{"formula": "amorphous oxide with a metal composition of In:Ga:Zn = 1:3:2", "case": "O atom (bonded to 1 Ga and 3 Zn; 3.38 Å from the defect) at interstitial H (charge -1; as H on metal; nearest metals Zn at 1.6 Å, Ga at 1.9 Å, Ga at 2.7 Å, Zn at 2.7 Å and Zn at 3.6 Å)", "xc": "r²SCAN", "remark": "such values missed their lab check; a learned potential made the glass; usually not the lowest form at this charge", "quadrupole coupling C_Q of ¹⁷O [MHz]": -1.99, "field-gradient asymmetry η": 0.67}
{"formula": "2D GeSe (monolayer, SnS prototype)", "case": "at +1% biaxial strain, in a form that is relaxed from a start with the two planes slid opposite ways, and the metals close together between the chalcogens, on the polar form's lattice", "xc": "PBEsol", "remark": "not checked against measurements; the gap closes, so it's sensitive to the k-mesh", "energy relative to the polar form [meV per 4-atom cell]": 118.86}
{"formula": "a single S adatom on monolayer 1T-ZrS2", "xc": "transition-state theory on r2SCAN+rVV10", "remark": "this method missed its lab check on barriers", "rate per path of hopping in the easiest direction (25 °C) [s⁻¹]": 580, "rate per path of hopping in the easiest direction (100 °C) [s⁻¹]": 67000, "rate per path of hopping in the easiest direction (250 °C) [s⁻¹]": 1.5e+07, "rate per path of hopping in the easiest direction (400 °C) [s⁻¹]": 3e+08}
{"formula": "gas-phase dissociation LaH(OEt)2⁻ → LaH(OEt) + OEt⁻", "xc": "ωB97M-V//ωB97X-D3(BJ)", "remark": "not checked against measurements", "dissociation energy at 0 K [eV]": 3.70}
{"formula": "NiCl₂ adsorbed on Si-terminated NiSi₂(111) precovered with 15.6 Ni per nm²", "case": "lateral cell area: 1.15 nm²", "xc": "rev-vdW-DF2", "remark": "this method missed its lab check on clean surfaces", "adsorption energy (negative if bound) [eV]": -3.62}
{"formula": "the first transition state in the aqueous cleavage of the Ti-O bond of Ti(OH)3-OTi(OH)3 (a cluster model of TiO2) by F⁻", "case": "1 further explicit water, etchant at 1 mol/L, a path on which the metal first binds the new group; at this point: Ti-F forms", "xc": "B3LYP-D4/C-PCM", "Ti-O distance (bond to the leaving group) [Å]": 1.826, "magnitude of the imaginary frequency [cm-1]": 133, "Ti-F distance (forming bond) [Å]": 2.674, "angle between the forming bond and the bond to the leaving group [degrees]": 81}
{"formula": "monoclinic gallium sesquioxide", "case": "complex of lithium substituting for gallium and an oxygen vacancy (Li_{Ga}–V_{O}), charge +1, spin 1/2, on the Ga site with 4 O at a mean 1.84 Å and the O site with 3 Ga at a mean 1.91 Å, about C1 symmetry, nucleus: Ga with 4 O at 1.83 to 1.89 Å, 1.89 Å from the atom with the most spin", "xc": "PBEsol on HSE06 geometries", "remark": "the sign means little, as η is near 1", "quadrupole coupling eQVzz/h of ⁶⁹Ga [MHz]": -20.2}
{"formula": "aqueous etch step in which H2O cleaves the Ge-Ge bond of Ge(OH)₃-GeH₃ (cluster model of Ge) with assistance from H₃PO₄", "case": "extra explicit waters: 3, etchant: 1 M, mechanism: associative, path: alternative to the lowest found", "xc": "PBE0-D3(BJ)/SMD//B3LYP-D4", "remark": "this method missed its lab check; ωB97M-V's barriers for Ge and SiGe are far above those from measured etch rates", "Gibbs energy barrier at 25 °C (largest rise from the reactants or any minimum reached first) [kJ/mol]": 161.2}